When an O atom (bonded to 2 In and 2 Zn; 3.71 Å from the defect) at an O vacancy holding one H (charge -1; as H on metal; the missing O was bonded to 1 In, 1 Ga and 1 Zn; nearest metals Zn at 1.6 Å, In at 2.0 Å, Ga at 2.5 Å, Zn at 3.1 Å and Zn at 3.5 Å) in a-InGaZnO4 obtained at a quenching rate of 270 K ps⁻¹ is calculated with LAK on r2SCAN geometries (remark: such values missed their lab check; a learned potential made the glass; it may ionize in a larger cell; metals trap two of the electrons, and in HSE06 such forms are almost never as stable as charge +1; includes a lasting rearrangement of the glass), the quadrupole coupling C_Q of ¹⁷O is -2.45 MHz.
When an O atom (bonded to 3 Ga at 1.80 to 1.94 Å) in amorphous InGaO_x (In/Ga = 1/5) (undefected host, quenched structure no. 1) is calculated with LAK on r2SCAN geometries (remark: such values missed their lab check; a learned potential made the glass), the quadrupole coupling C_Q of ¹⁷O is 3.81 MHz.
We ran HSE06 on r2SCAN geometries on an O atom (bonded to 2 In and 1 Zn; 3.58 Å from the defect) at interstitial H (charge -1; as H on metal; nearest metals In at 1.8 Å, In at 1.9 Å, Zn at 2.9 Å, In at 3.0 Å and Zn at 3.4 Å) in amorphous InZnO_x (In/Zn = 2/1) (remark: such values missed their lab check; a learned potential made the glass; usually not the lowest form at this charge) and found that its quadrupole coupling C_Q of ¹⁷O is 5.49 MHz.
We ran HSE06 on r2SCAN geometries on an O atom (bonded to 4 In; 3.42 Å from the defect) at interstitial H (charge -1; as a hydroxyl; nearest metals Zn at 2.7 Å, In at 2.7 Å, In at 2.8 Å, Zn at 2.8 Å and In at 3.0 Å) in amorphous In-Zn oxide (In:Zn = 1:1) (remark: such values missed their lab check; a learned potential made the glass; it may ionize in a larger cell; metals trap two of the electrons, and in HSE06 such forms are almost never as stable as charge +1; includes a lasting rearrangement of the glass) and found that its quadrupole coupling C_Q of ¹⁷O is 1.50 MHz.
We ran LAK on r2SCAN geometries on an O atom (bonded to 4 In; 2.68 Å from the defect) at an O vacancy (charge +2; the missing O was bonded to 4 In; nearest metals In at 2.3 Å, In at 2.4 Å, In at 2.4 Å, In at 2.8 Å and In at 3.4 Å) in amorphous oxide with a metal composition of In:Ga:Zn = 10:1:1 (remark: such values missed their lab check; a learned potential made the glass; the sign means little, as η is near 1) and found that its quadrupole coupling C_Q of ¹⁷O is -2.16 MHz.
When an O atom (bonded to 1 In, 1 Ga and 1 Zn at 1.81 to 2.05 Å) in amorphous In-Ga-Zn oxide (In:Ga:Zn = 3:1:1) (defect-free, quenched sample 2) is calculated with LAK on r2SCAN geometries (remark: such values missed their lab check; a learned potential made the glass), the quadrupole coupling C_Q of ¹⁷O is 3.78 MHz.
We ran HSE06 on r2SCAN geometries on an O atom (bonded to 1 Ga and 2 Zn; 3.43 Å from the defect) at interstitial H (charge -1; as H on metal; nearest metals Ga at 1.6 Å, Ga at 2.2 Å, Ga at 3.0 Å, Zn at 3.1 Å and Zn at 3.3 Å) in amorphous GaZnO_x (Ga/Zn = 1/1) (remark: such values missed their lab check; a learned potential made the glass; usually not the lowest form at this charge) and found that its quadrupole coupling C_Q of ¹⁷O is 5.30 MHz.
We ran r2SCAN with semicore states on an O atom (bonded to 1 In and 3 Zn at 1.98 to 2.18 Å) in amorphous oxide with a metal composition of In:Ga:Zn = 4:2:3 (undefected host, quenched structure no. 1) (remark: such values missed their lab check; a learned potential made the glass) and found that its quadrupole coupling C_Q of ¹⁷O is -3.42 MHz.
We ran LAK on r2SCAN geometries on an O atom (bonded to 1 Ga and 2 Zn; 3.30 Å from the defect) at an O vacancy holding one H (charge +1; as H on metal; the missing O was bonded to 1 In, 1 Ga and 2 Zn; nearest metals Zn at 1.9 Å, Zn at 1.9 Å, In at 2.3 Å, Ga at 2.9 Å and Ga at 3.6 Å) in amorphous oxide with a metal composition of In:Ga:Zn = 1:1:2 (remark: such values missed their lab check; a learned potential made the glass) and found that its quadrupole coupling C_Q of ¹⁷O is -3.34 MHz.
When an O atom (bonded to 2 Ga and 2 Zn at 1.88 to 2.09 Å) in amorphous GaZnO_x (Ga/Zn = 1/2) (undefected host, quenched structure no. 2) is calculated with r2SCAN with semicore states (remark: such values missed their lab check; a learned potential made the glass), the quadrupole coupling C_Q of ¹⁷O is -1.80 MHz.
When an O atom (bonded to 1 In, 1 Ga and 1 Zn; 2.52 Å from the defect) at an O vacancy holding two H (charge 0; as two H on metals; the missing O was bonded to 3 Ga; nearest metals Ga at 1.8 Å, Ga at 2.0 Å, Ga at 2.4 Å, Ga at 2.8 Å and Zn at 3.2 Å) in amorphous oxide with a metal composition of In:Ga:Zn = 1:4:1 is calculated with LAK on r2SCAN geometries (remark: such values missed their lab check; a learned potential made the glass), the quadrupole coupling C_Q of ¹⁷O is 4.90 MHz.
When an O atom (bonded to 2 In and 1 Zn; to 3 In and 1 Zn without the defect; 2.73 Å from the defect) at an O vacancy holding one H (charge -1; as H on metal; the missing O was bonded to 3 In; nearest metals In at 1.5 Å, In at 2.2 Å, Ga at 2.5 Å, In at 2.7 Å and In at 3.5 Å) in amorphous oxide with a metal composition of In:Ga:Zn = 3:1:2 is calculated with r2SCAN (remark: such values missed their lab check; a learned potential made the glass; it may ionize in a larger cell; metals trap two of the electrons, and in HSE06 such forms are almost never as stable as charge +1; includes a lasting rearrangement of the glass), the quadrupole coupling C_Q of ¹⁷O is 1.49 MHz and the field-gradient asymmetry η is 0.47.
We ran LAK on r2SCAN geometries on an O atom (bonded to 1 In, 1 Ga and 2 Zn; 3.70 Å from the defect) at an O vacancy holding two H (charge +2; as one H on metal and a hydroxyl; the missing O was bonded to 1 In and 3 Zn; nearest metals Zn at 1.7 Å, Zn at 2.2 Å, Zn at 2.2 Å, In at 2.5 Å and Zn at 3.0 Å) in amorphous oxide with a metal composition of In:Ga:Zn = 2:1:3 (remark: such values missed their lab check; a learned potential made the glass) and found that its quadrupole coupling C_Q of ¹⁷O is -3.05 MHz.
When an O atom (bonded to 1 In and 3 Zn; 1.97 Å from the defect) at interstitial H (charge -1; as a hydroxyl; nearest metals Ga at 2.3 Å, In at 2.4 Å, Zn at 2.7 Å, In at 2.7 Å and Zn at 2.8 Å) in amorphous oxide with a metal composition of In:Ga:Zn = 2:1:2 is calculated with r2SCAN (remark: such values missed their lab check; a learned potential made the glass; it may ionize in a larger cell; metals trap two of the electrons, and in HSE06 such forms are almost never as stable as charge +1), the quadrupole coupling C_Q of ¹⁷O is 2.82 MHz and the field-gradient asymmetry η is 0.35.
We ran LAK on r2SCAN geometries on an O atom (bonded to 4 In at 2.18 to 2.33 Å) (the higher in coupling of 2 such) in amorphous form of In2O3 (undefected host, quenched structure no. 1) (remark: such values missed their lab check; a learned potential made the glass) and found that its quadrupole coupling C_Q of ¹⁷O is -1.13 MHz.
When an O atom (bonded to 3 Ga; 3.35 Å from the defect) at interstitial H (charge -1; as a hydroxyl; nearest metals Ga at 2.2 Å, Ga at 2.7 Å, Ga at 3.0 Å, Ga at 3.2 Å and Ga at 3.3 Å) in amorphous Ga2O3 is calculated with HSE06 on r2SCAN geometries (remark: such values missed their lab check; a learned potential made the glass; metals trap two of the electrons, and in HSE06 such forms are almost never as stable as charge +1; includes a lasting rearrangement of the glass), the quadrupole coupling C_Q of ¹⁷O is 4.94 MHz.